Computed values

orthorhombic FeB4, ε = +3% along [010], all other strain components zero by r2SCAN meta-GGA => mean nearest-neighbour distance 1.784 Å, d_min(Fe–first shell) 2.014 Å, longest Fe bond length in the first coordination shell 2.231 Å
β-acetonitrile (C2H3N), ε = +4.5% along [010], all other strain components zero by HSE06+D3 => mean nearest-neighbour distance 1.112 Å, d_min(C–first shell) 1.091 Å, longest C bond length in the first coordination shell 1.155 Å
iridium germanide (Ir2Ge3) in C2/c, with the lattice vectors of Co2Ge3 by r2SCAN meta-GGA => mean nearest-neighbour distance 2.287 Å, ⟨d⟩ from the Ir site to its 6 NNs 2.374 Å
Ta5C6 in Cmmm, on the lattice of Ta5B6 by r2SCAN meta-GGA => mean nearest-neighbour distance 1.967 Å, average C-site bond length (first coordination sphere) 2.099 Å
tungsten boride (WB2) in P6/mmm, with the lattice vectors of MnB2 by DFT (PBEsol) => mean nearest-neighbour distance 1.899 Å, ⟨d⟩ from the W site to its 12 NNs 2.247 Å
iron boride (Fe4B3) in C2/c, +1.5% [001]/[010] shear strain by DFT (PBEsol) => mean nearest-neighbour distance 1.948 Å, d_min(B–first shell) 1.809 Å, longest B bond length in the first coordination shell 2.355 Å
titanium oxide (Ti6O) in P-31m, ε = +2% along [0001], all other strain components zero by r2SCAN meta-GGA => mean nearest-neighbour distance 2.101 Å, d_min(Ti–first shell) 2.101 Å, longest Ti bond length in the first coordination shell 2.101 Å
Ti2Sn3S5Se5 in Cm, +4.5% biaxial strain in the (001) plane, other dimensions held by r2SCAN+D3(BJ) => mean nearest-neighbour distance 2.562 Å, d_min(Ti–first shell) 2.336 Å, longest Ti bond length in the first coordination shell 2.814 Å
Ag2In2GaSn3 in C222, +2% biaxial strain in the (100) plane, other dimensions held by r2SCAN meta-GGA (remark: doubtful: the k-mesh, or the interpolation on it, may be too coarse) => mean nearest-neighbour distance 3.089 Å, d_min(Ga–first shell) 3.088 Å, longest Ga bond length in the first coordination shell 3.446 Å
FeIn in P6/mmm, spins up-up-down by DFT (PBEsol) => mean nearest-neighbour distance 2.631 Å
intermetallic MgHf4TiNi6 in Imm2, biaxially strained by +1% in the (001) plane, cell otherwise fixed by r2SCAN meta-GGA => mean nearest-neighbour distance 2.598 Å, d_min(Ni–first shell) 2.520 Å, longest Ni bond length in the first coordination shell 3.275 Å
magnesium tantalum oxide (Mg2Ta2O7) in C2/m, ε = -1.5% along [100], all other strain components zero by r2SCAN meta-GGA => mean nearest-neighbour distance 1.890 Å, d_min(Mg–first shell) 1.995 Å, longest Mg bond length in the first coordination shell 2.246 Å
Na2FeGeS4 in C2, uud spin arrangement by DFT (PBEsol) => mean nearest-neighbour distance 2.384 Å
Pb4Zn2Se5Te in P3m1, on the lattice of Cd4Zn2Se5Te by r2SCAN meta-GGA => mean nearest-neighbour distance 2.612 Å, ⟨d⟩ from the Pb site to its 4 NNs 2.762 Å
intermetallic Mn3Co4Pb in P4/mmm, with the lattice vectors of Mn3Co4Ge by r2SCAN meta-GGA => mean nearest-neighbour distance 2.420 Å, ⟨d⟩ from the Pb site to its 8 NNs 2.573 Å
post-perovskite MgGeO3 in Cmcm, +2% biaxial strain in the (100) plane, other dimensions held by r2SCAN meta-GGA => mean nearest-neighbour distance 1.945 Å, d_min(Ge–first shell) 1.916 Å, longest Ge bond length in the first coordination shell 1.940 Å
intermetallic MnGaAl3 in Imma, biaxially strained by +1.5% in the (001) plane, cell otherwise fixed by DFT (PBEsol) => mean nearest-neighbour distance 2.457 Å, d_min(Al–first shell) 2.447 Å, longest Al bond length in the first coordination shell 3.144 Å
barium vanadium iodide (BaVI4) in P2/m, spiral order, spins rotating in 120° steps by rev-vdW-DF2 => mean nearest-neighbour distance 2.975 Å
intermetallic Nb2Mo5 in I4/mmm, ε = +1.6% along [110], all other strain components zero by r2SCAN meta-GGA => mean nearest-neighbour distance 2.744 Å, d_min(Nb–first shell) 2.775 Å, longest Nb bond length in the first coordination shell 2.827 Å
zirconium tungsten rhenium sulfide (Zr2WReS8) in Pmm2, +3% [100]/[001] shear strain by r2SCAN+rVV10 => mean nearest-neighbour distance 2.431 Å, d_min(Re–first shell) 2.401 Å, longest Re bond length in the first coordination shell 2.416 Å
4Hc-TaSe2, biaxially strained by +1% in the (0001) plane, cell otherwise fixed by r2SCAN+D3(BJ) => mean nearest-neighbour distance 2.602 Å, d_min(Ta–first shell) 2.600 Å, longest Ta bond length in the first coordination shell 2.605 Å
In2Ga4Te3S3 in Cm, +6.75% [010]/[001] shear strain by r2SCAN+D3(BJ) => mean nearest-neighbour distance 2.482 Å, d_min(Ga–first shell) 2.319 Å, longest Ga bond length in the first coordination shell 2.703 Å
orthorhombic SiS2, ε = +2% along [001], all other strain components zero by HSE06+D3 => mean nearest-neighbour distance 2.134 Å, d_min(S–first shell) 2.134 Å, longest S bond length in the first coordination shell 2.134 Å
CrAsSiO in Pmmn, spins up-up-down-down by DFT (PBEsol) => mean nearest-neighbour distance 2.247 Å
Ag3PSe4 in Pmn21, +1.6% biaxial strain in the (100) plane, other dimensions held by r2SCAN meta-GGA => mean nearest-neighbour distance 2.386 Å, d_min(Ag–first shell) 2.628 Å, longest Ag bond length in the first coordination shell 3.278 Å
BaSc2S4O12 in P-1, on the lattice of BaSc2Se4O12 by HSE06 hybrid DFT => mean nearest-neighbour distance 1.652 Å, ⟨d⟩ from the S site to its 3 NNs 1.527 Å
MnFe3Co3Pt in P4mm, -3% biaxial strain in the (001) plane, other dimensions held by DFT (PBEsol) (remark: not the ground state) => mean nearest-neighbour distance 2.417 Å, d_min(Mn–first shell) 2.453 Å, longest Mn bond length in the first coordination shell 2.674 Å
ScCu4As2 in P42/mnm, on the lattice of ScCu4P2 by r2SCAN meta-GGA => mean nearest-neighbour distance 2.387 Å, ⟨d⟩ from the As site to its 6 NNs 2.359 Å
intermetallic HfCoGa2 in Cmcm, biaxially strained by +2% in the (100) plane, cell otherwise fixed by r2SCAN meta-GGA => mean nearest-neighbour distance 2.505 Å, d_min(Co–first shell) 2.438 Å, longest Co bond length in the first coordination shell 2.887 Å
intermetallic Ru5Rh3 in Im-3m, with the lattice vectors of Ru5Co3 by r2SCAN meta-GGA => mean nearest-neighbour distance 2.596 Å, ⟨d⟩ from the Rh site to its 8 NNs 2.596 Å
ordered In0.125Ga0.375Al0.5N in P3m1, ε = +2.25% along [0001], all other strain components zero by HSE06 hybrid DFT => mean nearest-neighbour distance 1.933 Å, d_min(Al–first shell) 1.889 Å, longest Al bond length in the first coordination shell 1.932 Å
RhC6N6H3 in P-31m, +2.4% biaxial strain in the (0001) plane, other dimensions held by HSE06 hybrid DFT => mean nearest-neighbour distance 1.232 Å, d_min(C–first shell) 1.152 Å, longest C bond length in the first coordination shell 1.152 Å